Simulation summary

We ran r²SCAN on ordered In0.2Ga0.8As0.4Sb0.6 in R3m, #160 (lattice parameters set to InGa4P2Sb3 values) (remark: doubtful) and found that its density of electronic states g(E) within roughly 0.2 eV on either side of the Fermi level is 0.014 states/eV per atom.